compound & symmetry & case & method & ionization potential [eV] \\
\hline
barium yttrium tantalate(1 1 0) & Fm$\bar{3}$m & 6.0 Å film & DFT (r2SCAN) & 5.16 \\